Calculated properties

Crystal  Space group  Functional  Result
Li₂NbBiO₆  R3̄, #148  DFT (PBEsol)  lowest optical phonon frequency at Γ (imaginary shown as negative) 125.4 cm⁻¹; ε_∞ (isotropic average) 6.657; n_avg (long-wavelength limit, mean over directions) 2.580
ZrWSi  Ima2  DFT (PBEsol)  lowest optical phonon frequency at Γ (imaginary shown as negative) 105.1 cm⁻¹
InGa₄As₅  I4̄, #82  PET-MAD-S 1.6+D3(BJ) (machine-learned potential)  lowest optical phonon frequency at Γ (imaginary shown as negative) 79.44 cm⁻¹
GeSi₂C₂Sn  I4̄m2, #119  DFT (PBEsol)  lowest optical phonon frequency at Γ (imaginary shown as negative) 117.7 cm⁻¹